Computed values

Neutral Al on the Nb site in orthorhombic TiNbCo5Al (Pmm2) (cell size N_atoms = 32) was studied in r2SCAN meta-GGA (remark: doubtful), where its mean radial displacement of the defect's first coordination shell (positive outward) equals -0.032 Å and its maximum atomic displacement in the host lattice equals 0.059 Å.
Within r2SCAN meta-GGA, neutral Mg on the Ge site in rhombohedral Mg2Rh3Ge2 (R-3m) (cell size N_atoms = 28) is found to have a mean radial displacement of the defect's first coordination shell (positive outward) of 0.047 Å and a maximum atomic displacement in the host lattice of 0.102 Å.
Within DFT (PBEsol), a neutral Sr vacancy defect (site 2 of 3) in monoclinic Sr6Sn2O (P21/c) (cell size N_atoms = 36) is found to have a mean radial displacement of the defect's first coordination shell (positive outward) of 0.139 Å and a maximum atomic displacement in the host lattice of 0.820 Å.
Within r2SCAN meta-GGA, neutral Pb on the Te site in monoclinic ordered PbS0.5Se0.25Te0.25 (C2) (cell size N_atoms = 32) is found to have a mean radial displacement of the defect's first coordination shell (positive outward) of -0.021 Å and a maximum atomic displacement in the host lattice of 0.093 Å.